First-principles data

HfSiO4 [I41/amd], La on Hf's site next to Si on Hf's site, charge -2, spin 1/2, about C1 symmetry | HSE06 | net spin on all the Hf atoms 0.01 electrons | net spin on all the La atoms 0.00 electrons | net spin on all the O atoms 0.35 electrons | net spin on all the Si atoms 0.64 electrons
monoclinic HfO2 [P21/c, No. 14], titanium atom occupying a hafnium lattice site complexed with a zirconium atom occupying a hafnium lattice site, charge -2, spin 1, about C1 symmetry | HSE06 | net spin on all the Hf atoms 0.10 electrons | net spin on all the O atoms 0.27 electrons | net spin on all the Ti atoms 1.61 electrons | net spin on all the Zr atoms 0.02 electrons